hydroxylated (0001) surface of wurtzite ZnO with 5.6 bridging OH groups per nm², O atom (in C2H5O3Zn; bonded to C and O) of the adsorbed product of the step O-ZnEt* + O3 → O-Zn(OOOEt)* (earlier: ZnEt2 binds at O-H and loses Et as C2H6), coverage = 0.92/nm2 by PBEsol ΔSCF on r2SCAN+rVV10 geometries (remark: not checked against measurements; the slab has an unscreened polarization field; the product may have lower forms; less sure, as electrons probably drifted into a level that the hole pulls down) => O 1s binding energy minus that of O bonded to O in gaseous O$_{3}$ -5.32 eV
perovskite BaTiO3 with 5 Sn for Ti in 8 formula units, one quasi-random cell, stress-free, space group Amm2 by PBEsol (remark: not checked against measurements) => frequency of the lowest optical mode at Γ in the 40-atom cell without LO-TO splitting 45 cm-1, highest optical phonon frequency at q = 0 (40-atom cell, no non-analytical correction) 764 cm-1